formula  functional  area-specific resistance [fΩ m²]
2-fold supercell of the Mo Σ13(510) CSL boundary with a compressed-site monovacancy  r2SCAN (our DFT code, on a learned potential's structure)  0.815
Mo Σ13(320) GB with C substituted for Mo at the open site  LDA (CP2K, on a learned potential's structure, mesh ang: 28, transmission mesh ang: 130)  0.856